r2SCAN + spin-orbit coupling run on rhombohedral Zn4TeSe3 (R3m) finished: r²SCAN bandgap including SOC = 0.78 eV
HSE06 run on Li2BaCu2P2 (R-3m) finished: computed band gap = 0.00 eV
r²SCAN run on Ti3Ta3Ir2 (R32) finished: shear modulus = 93.7 GPa, Young's modulus = 246 GPa, Poisson's ratio = 0.31, density ρ = 13.7 g/cc, bulk modulus B = 220 GPa, universal elastic anisotropy index = 0.30
r2SCAN+rVV10 run on rhombohedral Rb4ScPu3Se8 (R-3m) finished: magnetization = 0.36 T
r²SCAN run on orthorhombic Ba6AgAu2 (Pnnm) finished: formation energy from the elements = -0.42 eV per atom
r2SCAN shifted to the HSE06 gap run on BaSiTeO6 (P-31c) finished: lowest photon energy with direct absorption coefficient α_dir ≥ 1 μm⁻¹ = 5.74 eV, computed energy difference ΔE (absorption onset minus band gap) = 0.42 eV, lowest photon energy with direct absorption coefficient α_dir ≥ 10 μm⁻¹ = 6.06 eV, absorption coefficient at 589 nm from direct transitions = 0.00 per μm, ideal PCE at 0.5 μm absorber thickness (direct transitions only) = 0.0 %
r²SCAN run on Sr3Rh2Zn (R-3c) finished: shortest Rh–Zn bond length = 2.43 Å, shortest Sr–Rh bond length = 3.09 Å
r²SCAN run on orthorhombic ScZr3Co2 (Pmc21) finished: electric field gradient (EFG) Vzz at scandium nuclei = -2.14 ×10²¹ V/m², Sc-site field-gradient asymmetry parameter = 0.96, magnitude of e²qQ/h at the Sc site = 11.4 MHz, position of the highest-frequency peak in the scandium NQR spectrum = 2.20 MHz
r²SCAN run on tetragonal La2MgNi4Sb3 (P-4m2) finished: maximum ρλ over the transport axes = 30.5 ×10⁻¹⁶ Ω m²
r²SCAN run on tetragonal SrHfN2 (P4/nmm) finished: average Sr Bader charge = 1.48 e, average Hf Bader charge = 2.27 e, average N Bader charge = -1.88 e
r2SCAN+U+rVV10 run on orthorhombic Rb2CrCl3F (Immm) finished: formation energy from the elements = -2.16 eV per atom
r2SCAN+U run on RbCuPdF5 (Imma) finished: average Rb Bader charge = 0.93 e, average Cu Bader charge = 1.47 e, average Pd Bader charge = 1.10 e, average F Bader charge = -0.70 e